{"compound": "tantalum nickel silicide Ta₂NiSi₂", "space_group": "C2/m", "system": "(201̄) slab, spin-paired calculation", "method": "DFT-r2SCAN", "electron work function [eV]": 4.53}
{"compound": "Ca₃Au₂Bi₂ intermetallic", "space_group": "Cmmm", "system": "(111) slab", "method": "DFT-r2SCAN", "electron work function [eV]": 3.63}
{"compound": "half-Heusler RuZrSb", "system": "(110) slab", "method": "DFT-r2SCAN", "electron work function [eV]": 3.91}
{"compound": "scandium selenide Sc₅Se₂", "space_group": "C2/c", "system": "(510) slab", "method": "DFT-r2SCAN", "electron work function [eV]": 3.25}